r²SCAN gives O in hcp Ru at the symmetric tilt grain boundary with boundary plane (11-22) and rotation axis [1-100] (0.95 nm² per solute atom) (remark: not checked against measurements; the host has moments that may be an artifact) a ΔE_seg,FS from interstitial bulk Ru, minimum-energy site on either fracture surface, negative if bound of -4.28 eV.

r²SCAN predicts that B at the coincidence interface of Ru(0001) with Ti-terminated TiN(111) (one solute atom per 1.01 nm², matched at 16:13 surface cells, rotated by 13.9°, TiN strained by 0.3% and 0.3%) (remark: not checked against measurements; an idealized interface, with no sites tried inside the TiN; the conductor would break within itself first) has an energy to move a solute from an interstitial site in bulk Ru to the TiN fracture surface (negative if bound) of -0.28 eV.

r²SCAN gives B at the coincidence interface of Ru(0001) with bcc Ta(110) (area per solute 0.76 nm², surface cell ratio 6:5, relative rotation 19.5°, residual Ta strain 0.2% / -1.8%) (remark: not checked against measurements; an idealized interface, with no sites tried inside the Ta; the conductor would break within itself first) a free-surface segregation energy from an interstitial site in bulk Ru (negative if bound) (solute on the Ta fracture surface) of -1.19 eV.